Computed values

surface-bound SiI2 on (10-11)-oriented hexagonal MoSi2 with silicon termination
functional: detailed balance with unit sticking on r2SCAN+rVV10//rev-vdW-DF2
remark: the same calculation in rev-vdW-DF2 missed its lab check on binding energies; the surface itself rearranges
log10(k_des/s⁻¹) at 200 °C: -13.7
log10(k_des/s⁻¹) at 300 °C: -8.3
log10(k_des/s⁻¹) at 400 °C: -4.6

the aqueous cleavage of the Si-N bond of Si(OH)3-NHSiH3 (a cluster model of silicon nitride) by F⁻, 3 further explicit waters, etchant at 1 mol/L, associative path
functional: DLPNO-CCSD(T)/CBS//B3LYP-D4 plus ωB97M-V/SMD solvation
remark: this method missed its lab check; ωB97M-V's Si-N barriers are far below those from measured etch rates
free energy of activation ΔG_act (25 °C, max. rise from reactants or any prior minimum): 68.8 kJ mol⁻¹
per-bond log10 TST rate (rate in s⁻¹) for 1 M etchant at T = 25 °C: 0.7

zinc(II) oxide (ZnO), missing Zn atom, charge 0, spin 1, about Cs symmetry, nucleus: Zn with 4 O at 1.94 to 2.00 Å, 2.0 Å from the atom with the most spin, mean of 2 alike, the higher in isotropic coupling's size of 2 such
functional: HSE06
eQV_zz/h (⁶⁷Zn): 16.7 MHz
η_Q: 0.33
N↑ − N↓ in the atom's Voronoi cell: 0.006 electrons
s-projected spin magnetization within the atom's PAW sphere: -0.005 electrons
net p-electron spin within the atom's projector augmented-wave sphere: -0.006 electrons
d-projected spin magnetization within the atom's PAW sphere: 0.017 electrons

pristine Ru(0001), C atom (bonded to 3 H and C; one of 3 alike) of intact adsorbed tBuCOOH, coverage 0.99 per nm²
functional: r2SCAN+rVV10
C–H bond length: 1.09 Å
C–C bond length: 1.53 Å
perpendicular height above the outermost heavy atom of the adsorbate-free substrate: 5.6 Å

amorphous InGaZnO4 of low density (4.75 g/cm³), O atom (bonded to 1 In, 1 Ga and 1 Zn; 3.27 Å from the defect) at an O vacancy holding one H (charge -1; as H on metal; the missing O was bonded to 1 Ga and 3 Zn; nearest metals Ga at 1.7 Å, Zn at 1.8 Å, Zn at 2.1 Å, Ga at 3.7 Å and In at 3.7 Å)
functional: LAK on r2SCAN geometries
remark: such values missed their lab check; a learned potential made the glass; it may ionize in a larger cell; metals trap two of the electrons, and in HSE06 such forms are almost never as stable as charge +1
C_Q (e²qQ/h) of ¹⁷O: -3.07 MHz

In-Ga-O in the amorphous phase (In:Ga at. ratio 3:1), O atom (bonded to 2 In and 1 Ga; 2.75 Å from the defect) at an O vacancy holding one H (charge +1; as H on metal; the missing O was bonded to 3 In and 1 Ga; nearest metals Ga at 1.8 Å, In at 2.3 Å, In at 2.4 Å, In at 2.8 Å and In at 3.7 Å)
functional: HSE06 on r2SCAN geometries
remark: such values missed their lab check; a learned potential made the glass
C_Q (e²qQ/h) of ¹⁷O: 4.36 MHz

hydroxylated β-Ga2O3(010), with 5.8 terminal OH and 5.8 bridging OH per nm², after adsorbing 4.4 HCl per nm², removal of one surface atom as H2O(g), 1.37 nm² cell
functional: RPBE//r2SCAN+rVV10
remark: not checked against measurements; an upper bound
removal energy of the most easily removed site found, with surface species providing any ligands: 0.08 eV

TiN(001)/a-Al2O3/TiN(001) MIM structure with 5.2 added oxygen atoms per nm², Ti atom (bonded to 2 O at 1.87 to 2.19 Å and 4 N at 2.05 to 2.21 Å; bonded to the added O; in the electrode's outer plane) at O on N's site (in the electrode's outer plane) in a stack
functional: LAK ΔSCF on r2SCAN geometries
remark: atoms' shifts narrowly missed their lab check; one small model of the interface; the stack has a lower, rebuilt form
Ti 2p core-level shift (CLS) referenced to the same atom in the defect-free cell: 0.00 eV